DFT results

* PdPbF6 (space group R-3m), (11-20) surface, 7.3 Å film: HSE ionization energy 9.99 eV
* ordered In0.6Al0.4P0.8Sb0.2(11-20) (space group No. 160), 8.3 Å film: HSE ionization energy 5.52 eV
* BaAgBi(11-20) (space group No. 187), 4.9 Å film: GGA-PBEsol ionization energy 3.15 eV
* Cs2MoOF5(100) (space group No. 107), 9.7 Å film: r²SCAN ionization energy 4.85 eV
* K2LiGaAs2 (space group Cmce), (110) surface, 4.8 Å film: GGA-PBEsol ionization energy 3.12 eV
* Ga2NP(110) (space group No. 26), 9.1 Å film: r2SCAN+D3(BJ)-ATM ionization energy 5.54 eV
* ordered Hg0.5Zn0.5Te(110) (space group No. 122), 8.9 Å film: LDA ionization energy 5.22 eV
* BiAlO3(001) (space group No. 54), 4.9 Å film: SOGGA ionization energy 4.77 eV
* ordered In0.2Ga0.4Al0.4N(110) (space group No. 107), 6.4 Å film: LDA ionization energy 4.72 eV
* ordered Cd0.6Zn0.4Se0.2Te0.8(100) (space group No. 119), 6.6 Å film: GGA-PBEsol ionization energy 5.16 eV
* Pb3SSeTe(010) (space group No. 11), 8.7 Å film: WC ionization energy 4.69 eV
* ZnBr2(110) (space group No. 122), 10.2 Å film: SOGGA ionization energy 6.98 eV
* ordered In0.5Al0.5Se(100) (space group No. 15), 12.0 Å film: HISS ionization energy 5.64 eV
* CaTl2Br4(100) (space group No. 12), 12.2 Å film: r²SCAN ionization energy 6.50 eV
* K4AgCl5(100) (space group No. 79), 9.5 Å film: N12-SX ionization energy 5.84 eV
* NaHS(11-20) (space group No. 160), 6.6 Å film: HSE ionization energy 6.04 eV
* In4SnTe5(100) (space group No. 139), 4.4 Å film: optB88-vdW ionization energy 5.07 eV
* Sb6Se4Te5 (space group No. 12), free-standing 2D crystal, 2 layers: rVV10 ionization energy 5.05 eV
* BaMgBiH (space group P3m1), (11-20) surface, 9.6 Å film: HSE ionization energy 4.44 eV
* CaMnF6(010) (space group No. 12), 8.6 Å film: HSE ionization energy 9.57 eV
* MgCd3Zn2S6, thin film exposing the (10-10) face, about 12 Å thick ({11-20} on the underlying hexagonal axes): r²SCAN ionization energy 6.45 eV
* Mo2VSe5Te, free-standing 2D crystal: HSE (remark: doubtful) ionization energy 5.82 eV
* ilmenite ZnSnO3(0001), 4.7 Å film: GGA-PBEsol ionization energy 6.77 eV
* CsO(110) (space group No. 64), 10.6 Å film: r2SCAN+D4 ionization energy 2.06 eV
* MgCuAs(11-20) (space group No. 156), 6.2 Å film: r²SCAN ionization energy 4.49 eV
* ScAgTe2(11-20) (space group No. 160), 8.4 Å film: HISS+SOC ionization energy 5.97 eV
* WTiO4(001) (space group No. 4), 15.2 Å film: r²SCAN ionization energy 6.10 eV
* Pt2SSe2Te (space group P21), sheet, 3 layers: rVV10 (remark: doubtful) ionization energy 5.76 eV
* ordered AlP0.5As0.25Sb0.25(11-20) (space group No. 156), 8.0 Å film: HSE ionization energy 5.60 eV
* PtSSe (space group No. 164), free-standing 2D crystal, 4 layers: r2SCAN+D3(BJ) ionization energy 5.76 eV
* NaMnCl3(10-11) (space group No. 148), 16.2 Å film: r²SCAN ionization energy 5.90 eV
* ordered PbSnSe0.5Te1.5(10-10) (space group No. 166), 3.8 Å film: HSE12 ionization energy 4.52 eV